crystal & space group & functional & remark & formation enthalpy [eV/atom] \\
\hline
titanium zinc boride Ti₃ZnB₄ & Pmmm, orthorhombic & r²SCAN+rVV10 & doubtful: it includes the strain energy of another functional's geometry & -0.91 \\